Calculated properties

According to HSE06 hybrid DFT, an N vacancy with added H near the interface of Si$_{3}$N$_{4}$ on the polar faces of Al$_{0.25}$Ga$_{0.75}$N (1.2 Å into the amorphous Si3N4 from interface 1, the metal face, (0001), of Al0.25Ga0.75N against Si3N4) (remark: one site in one model; a metastable level; the glass itself may hold the carrier; the passivant doesn't stay bonded at the defect; its depth differs with its charge; this method missed its lab check) has a trap energy E$_{T}$ − E$_{V}$ for the +4/+3 transition, with respect to the Al$_{0.25}$Ga$_{0.75}$N valence band of 0.85 eV.